DFT results

When WSeTe/SnSe2 bilayer is calculated with r2SCAN+rVV10 (remark: unreliable, as it has next to no gap), the binding energy is 15.62 meV/Å², the spacing is 3.659 Å and the interface dipole is -0.396 eV.
When In2Se3-tet/ZrS3 bilayer is calculated with r2SCAN+rVV10, the binding energy is 13.85 meV/Å², the spacing is 3.44 Å and the interface dipole is 0.004 eV.
When WSe2 on Cu2WS4 is calculated with r2SCAN+rVV10, the binding energy is 14.46 meV/Å², the spacing is 3.354 Å and the interface dipole is -0.049 eV.
When SnSe2 on CdPSe3 is calculated with r2SCAN+rVV10, the binding energy is 12.35 meV/Å², the spacing is 3.545 Å and the interface dipole is 0.04 eV.
When ZrSeS/PtSeTe bilayer is calculated with r2SCAN+rVV10 (remark: unreliable, as it has next to no gap), the binding energy is 14.29 meV/Å², the spacing is 3.512 Å and the interface dipole is 0.251 eV.
We ran r2SCAN+rVV10 on ZrNI on MgAl2Se4 and found that its binding energy is 13.03 meV/Å², its spacing is 3.677 Å and its interface dipole is 0.024 eV.
When CdI2/BiI3 bilayer is calculated with r2SCAN+rVV10, the binding energy is 8.86 meV/Å², the spacing is 3.81 Å and the interface dipole is -0.019 eV.
When SnSe on SnS is calculated with r2SCAN+rVV10, the binding energy is 22.43 meV/Å², the spacing is 3.242 Å and the interface dipole is 0.025 eV.